DFT results

We ran r2SCAN with semicore states on a Zn atom (bonded to 4 O at 1.89 to 2.03 Å) in a-InGaZnO4 model prepared by cooling at 270 K/ps (defect-free, quenched sample 8) (remark: such values missed their lab check; a learned potential made the glass) and found that its C_Q (e²qQ/h) of ⁶⁷Zn is 19.0 MHz.